formula & symmetry & case & theory & remark & result \\
\hline
the reaction (CH3)2NNH2* → N(CH3)2* + NH2* on Rh(111) precovered with 1.9 (Cp) per nm² & - & 1.57 nm² cell & rev-vdW-DF2 & this method missed its lab check on clean surfaces' barriers; the clean surface's cell may differ in width & coverage-induced shift of the transition-state energy from its clean-surface value, both relative to the gas phase 0.37 eV \\
Al3InP4 & No. 215 & Sr on the In site, chemically ordered alloy & HSE06 & the host's gap may be too narrow; not checked against measurements & (0/-) acceptor level above the valence band 0.64 eV; (0/-) acceptor level below the conduction band 1.77 eV \\
Mg at the Σ3 (110) twist grain boundary in bcc Mo & - & substituting for Mo, 4.75 solute atoms per nm² & r2SCAN + Landauer transport & this method missed its lab check on pure metals' clean boundaries; the solute hardly binds there; the solute's site lies off the boundary plane; may not be converged & RA_doped − RA_clean 0.446 fΩ m²; specific resistance 1.21 fΩ m²; average electron reflection coefficient 58.3 %; Landauer G/A 0.4829 ×10¹⁵ S/m² \\
Ni3Si (trinickel silicide) & No. 221 & Sn interstitial & RPBE on r2SCAN geometries & not checked against measurements; a lower, disordered structure isn't counted; it pushes an atom of Ni off its site & Sn defect formation energy (reference: elemental bulk Sn) 4.59 eV \\
HfZrO4 (HZO) & No. 7 & complex of a H interstitial and Al on the Zr site, polar orthorhombic phase, Hf and Zr in alternate (001) planes, charge +1, spin 1/2, about C1 symmetry, nucleus: Al with 5 O at 1.85 to 1.97 Å and 1 H at 2.13 Å, part of the defect, 2.52 Å from the atom with the most spin & PBEsol on HSE06 geometries & a lower, rearranged state exists; the isotropic part lacks core polarization & isotropic hyperfine parameter a for ²⁷Al -5.08 MHz; ²⁷Al dipolar hyperfine coupling b (A∥ = a_iso + 2b) 0.60 MHz \\
bixbyite yttrium oxide & - & Hf on the Y site, charge state -1, at the Y site coordinated by 6 O at 2.25–2.33 Å & r2SCAN & such values missed their lab check, which had only other elements & initial-state Y 3d core-level shift (CLS) in binding energy vs. pristine bulk, mean over 2 atoms 3.8 Å from the defect centre -0.20 eV; initial-state shift in Y 3d core-electron binding energy (ΔCEBE) from its perfect-crystal value, for a single atom 4.4 Å from the defect center -0.33 eV \\
fluorinated (110)-oriented rutile SnO2 with a surface fluorine concentration of 9.3 atoms nm⁻² & - & reaction Sn(tfac)2* + 2 F* → Sn vacancy + SnF2(tfac)2(g) (tfac = trifluoroacetylacetonate) at a top Sn atom (originally bonded to 5 O and 1 F), surface unit cell of 1.29 nm² & ωB97M-V//r2SCAN+rVV10 & not checked against measurements; a state may be metastable; sensitive to the slab's thickness & energy change on desorption of the etch product 3.07 eV \\
HfO2 (hafnium oxide) & No. 29 & complex of Ti on the Hf site and Al on the Hf site, charge 0, spin 1/2, about C1 symmetry, nucleus: O with 1 Ti at 1.84 Å and 2 Hf at 2.23 to 2.37 Å, 2.76 Å from the atom with the most spin & PBEsol on HSE06 geometries & a lower, rearranged state exists; the electron may be partly the host's own & Fermi contact hyperfine coupling a_iso of ¹⁷O -4.88 MHz; ¹⁷O dipolar hyperfine coupling T (A∥ = a_iso + 2T) -7.57 MHz; quadrupolar coupling constant χ of oxygen-17 1.69 MHz; net spin within the atom's Voronoi cell 0.048 electrons \\
amorphous phase of In-Ga-Zn-O with 10:1:1 cation stoichiometry & - & In atom (with a share of the trapped electrons; neighbours O at 2.11, 2.15, 2.17 and 2.23 Å; nearest metal In at 2.93 Å; 2.76 Å from the defect) at interstitial H (charge -1; as a hydroxyl; nearest metals In at 2.5 Å, In at 2.7 Å, In at 2.8 Å, Ga at 2.8 Å and Ga at 2.9 Å) & r2SCAN & such values missed their lab check, which had only other elements; a learned potential made the glass; it may ionize in a larger cell; metals trap two of the electrons, and in HSE06 such forms are almost never as stable as charge +1 & C_Q (e²qQ/h) of ¹¹⁵In -153 MHz; asymmetry parameter of the nuclear quadrupole interaction 0.79 \\
amorphous In-Zn-O with In:Zn = 1:2 & - & O atom (bonded to 2 In and 2 Zn; 3.01 Å from the defect) at an O vacancy (charge +2; the missing O was bonded to 2 In and 2 Zn; nearest metals Zn at 2.2 Å, In at 2.5 Å, In at 2.6 Å, Zn at 2.7 Å and Zn at 3.1 Å) & LAK on r2SCAN geometries & such values missed their lab check; a learned potential made the glass; the sign means little, as η is near 1 & nuclear quadrupole coupling constant C_Q of ¹⁷O -3.39 MHz \\
Si0.5Ge0.5(100)-(2×1):H with one H per dimer atom & - & Cl atom (in Cl5Si2; bonded to Si; one of 5 alike) of the adsorbed product of the step Si-H* + Si2Cl6 → Si-Si(SiCl3)Cl2* + HCl (SiCl3 = trichlorosilyl), coverage 0.82 × 10¹⁴ cm⁻² & PBEsol ΔSCF on r2SCAN+rVV10 geometries & not checked against measurements; one random arrangement of the alloy; the product may have lower forms & Cl 2p3/2 XPS chemical shift referenced to the Cl atom bonded to Si in the free Si2Cl6 molecule -1.61 eV \\
amorphous In-Zn-O with In:Zn = 1:3 & - & O atom (bonded to 1 In and 3 Zn; 2.92 Å from the defect) at an O vacancy holding one H (charge +1; as H on metal; the missing O was bonded to 4 Zn; nearest metals Zn at 1.9 Å, Zn at 2.0 Å, Zn at 2.1 Å, Zn at 2.7 Å and Zn at 3.4 Å) & r2SCAN & such values missed their lab check; a learned potential made the glass & nuclear quadrupole coupling constant C_Q of ¹⁷O -2.01 MHz; asymmetry parameter of the nuclear quadrupole interaction 0.82 \\
Ge(111):H with one H on every atop site & - & band of the antisymmetric Hf-N stretch of N bonded to two C and Hf (mixed with the rock of CH3 bonded to N; symmetric N-C stretch of CH3 bonded to N; 2 modes per cell) at the reacting site after the step Ge-H* + Hf(NMe2)4 → Ge-Hf(NMe2)3* + HNMe2, 1.2 nm² supercell & rev-vdW-DF2 & the product may have lower forms & intensity-weighted band center in the harmonic approximation 529 cm-1 \\
bare tetragonal SrTiO3(001), SrO-ended & - & ordered monolayer of the carboxylic acid C5H10O2 (R-COOH → RCOO* + H*, R = butyl, H* on a surface anion), 3.3 molecules per square nanometre, with 1 in the computational cell & BEEF-vdW on rev-vdW-DF2 geometries & this kind of calculation missed its lab check; such changes were mostly too negative & WF shift vs. uncoated substrate (flat-band vacuum-level step) 1.61 eV \\
elementary step HCOOH* → HCO* + OH* on the Ir(111) surface precovered by acetylacetonate (3.1 per nm²) & - & 1.61 nm² cell, acac: acetylacetonate & optB88-vdW//rev-vdW-DF2 & the same calculation in rev-vdW-DF2 missed its lab check on clean surfaces' barriers; the layer has a lower arrangement that the search missed; counts from the reactant's rearranged layer; the top may be too high, as its layer is in a higher form than the reactant's; the search may have missed a lower arrangement of the layer; any barrier to entering the layer is left out & transition-state energy referenced to the vapor-phase reactant 0.24 eV \\
wurtzite aluminum nitride & No. 186 & Al self-interstitial, spin-polarized, total moment 1 μB at charge state 0 and 0 μB at charge state -1, not the lowest-energy structure but a metastable one at charge state 0 & r2SCAN & this method missed its lab check & (0/-) acceptor level above the valence band 4.46 eV; (0/-) acceptor level below the conduction band 0.45 eV \\
solid Cr(C10H21O)3O (C10H21O has SMILES CC(C)(C)C(C)([O-])C(C)(C)C) & - & molecular solid, C2/c, 4 f.u. per primitive cell & PBE0-D4//rev-vdW-DF2 & the same calculation in rev-vdW-DF2 missed its lab check on differences between like compounds & static-lattice sublimation energy 125.3 kJ mol⁻¹; approximate solid-to-gas enthalpy change at 298 K (static energy change − 2RT) 120.4 kJ mol⁻¹; dispersion component (D4) of the static energy of sublimation 157.8 kJ mol⁻¹ \\
clean Ru(0001) & - & band of the C-H stretch of CH bonded to two C and two Ru (one mode per cell) at the reacting site before the step C5H5* → C5H4* + H* (earlier: Cp is adsorbed alone), 1.0 nm² supercell & r2SCAN+rVV10 & not checked against measurements & IR intensity per cell with the field normal to the surface 0.2 km/mol \\
Pt(111), with a quarter layer of O in fcc hollows (2×2) & - & C atom (in C9H9O3Ru; bonded to O and Ru, and to Pt of the surface; C-O 1.17 Å, C-Ru 2.18 Å, C-surface Pt 2.02 Å) of the adsorbed product of the step Ru(dmbd)(CO)3 → C9H9O3Ru* + H* (Ru(dmbd)(CO)3 dissociates at a C-H bond of one of the diene's methyls; dmbd = 2,3-dimethylbutadiene), coverage 0.94 per nm² & r2SCAN+rVV10 & the program warned about the relaxation's electronic state; the product may have lower forms & height relative to the topmost heavy atom of the surface before adsorption 1.0 Å \\
[Sb(C6H4O2)(OH)4]− in water & - & octahedral, singlet, ligand bound by 2 phenolic O; ligand, in any protonation state: catecholate & B3LYP-D4/C-PCM with no outer waters & - & O–H bond length for the most positively charged H 0.971 Å; vibrational zero-point energy 366.1 kJ mol⁻¹; antimony coordination number (CN) 6 \\
bare GaN(10-10) & - & band of the rock of CH3 bonded to N (mixed with the antisymmetric N-C stretch of CH3 bonded to N; the 2nd highest in wavenumber of 3 such; 10 modes per cell) at the reacting site after the step Hf(NMe2)4 → Hf(NMe2)3* + NMe2*, 1.0 nm² cell & PBEsol & the product may have lower forms & intensity-weighted band center in the harmonic approximation 1111 cm-1 \\
bare GaAs(110) & - & etch step CH3Cl(g) → CH3 (on 1 As) + Cl (on 1 Ga) (CH3Cl breaking its C-Cl bond), 1.35 nm² cell & transition-state theory on HSE06-D3(BJ)//r2SCAN+rVV10 & not checked against measurements & log10 of the reaction rate per free site in s⁻¹ from the gas phase at 1 Torr and 25 °C -1.3; log10 of the reaction rate per free site in s⁻¹ from the gas phase at 1 Torr and 250 °C 0.1; log10 of the reaction rate per free site in s⁻¹ from the gas phase at 1 Torr and 600 °C 1.1; log10 k (k in s⁻¹, reaction from the adsorbed state, 25 °C) -0.5; log10 k (k in s⁻¹, reaction from the adsorbed state, 250 °C) 4.6; log10 k (k in s⁻¹, reaction from the adsorbed state, 600 °C) 7.3 \\
second transition state in the aqueous oxidation of the Si-Si bond of SiH(OH)-SiH2 in the ring SiH(OH)(SiH2)3 (a cluster model of amorphous silicon) by H2O2 & - & 3 further explicit waters, etchant at 1 mol/L, multistep oxidation; at this point: Si-O forms, Si-Si breaks, O-O breaks and 4 H transfers & ωB97M-V/SMD//B3LYP-D4 & - & Wiberg bond index (WBI) for the Si-Si bond to the departing group 0.70; q_IAO(central Si) 0.90 e; IAO partial charge of the leaving silicon atom 0.10 e \\
fluorinated α-Al2O3(0001) with 10.2 F/nm² & - & reaction Al* + 3 F* + 2 CF3COOH(g) → Al vacancy + AlF(CF3COO)2(g) + 2 HF(g) at a top Al atom (originally bonded to 3 F and 3 O), after surface restructuring, in a cell of 1.37 nm² & RPBE//r2SCAN+rVV10 & r2SCAN+rVV10 missed its lab check on which materials etch; the surface has many rebuilt forms, and lower ones may exist & ΔE_rxn per atom removed (overall reaction) 3.00 eV \\